First-principles data

Calculations on SrHfIrAl in F-43m with r²SCAN yield a volume of 19.1 Å³ per atom.
Calculations on ordered InP0.75Sb0.25 in Pmm2 with rVV10 yield a volume of 29.1 Å³ per atom.
Calculations on Sc2NS in P63/mmc with GGA-PBEsol yield a volume of 13.9 Å³ per atom.
With GGA-PBEsol, we obtain for In4AlAs2Sb3 in Cm a volume of 30.7 Å³ per atom.
Calculations on SrCaCu4Si4 in Cmmm with GGA-PBEsol yield a volume of 16.3 Å³ per atom.
Calculations on ordered ScP0.25As0.75 in Cmmm (uniaxial strain ε = +3% along [010]) with HSE yield a volume of 20.4 Å³ per atom.
With vdW-DF3-opt2, we obtain for YFe2Si2 in I4/mmm a volume of 14.7 Å³ per atom.
Calculations on Ta2WTiC4 in Amm2 with PET-OMat-S (machine-learned potential) yield a volume of 11.1 Å³ per atom.
Calculations on MgY2SnN4 in I-42m with HSE yield a volume of 16.1 Å³ per atom.
Calculations on Sr2SCl2 in P-3m1 with optB88-vdW (remark: doubtful: it relaxed to a cell whose proportions differ from the given one's by over 8%) yield a volume of 28.5 Å³ per atom.
With PET-OMat-S (machine-learned potential), we obtain for LiCuIn2Te4 in I-42m a volume of 32.4 Å³ per atom.
Calculations on PtI2Br2 in P2/m with rVV10 yield a volume of 30.3 Å³ per atom.